* Mg$_4$SSe$_2$Te in #115: r2SCAN calculated bandgap 2.6 eV
* CsBiO$_2$ in #15: r2SCAN ε$_s$ 12
* LaRuC2 in Cmcm: PET-OMat-S (machine-learned potential) bulk modulus B 140 GPa
* Ga$_2$S$_2$Se in #9, -1% (001) biaxial strain: PET-OMat-S (machine-learned potential) (remark: without LO-TO splitting) ω$_{max}$(Γ) 379 cm^-1
* B1 Cl2 K1 O3 Zn2 in R32: HSE06 heat of formation -2.0 eV atom⁻¹
* Rb$_4$Pd$_2$Se$_3$S in #8: HSE06 bulk modulus B 30 GPa
* C2BrNO in P-1: SevenNet-l3i5+D3(BJ) (machine-learned potential) lowest ω$_{opt}$(Γ) (< 0 if imaginary) 22.13 cm^-1
* Ba$_{10}$CaLa in #139: r2SCAN heat of formation 0.1 eV atom⁻¹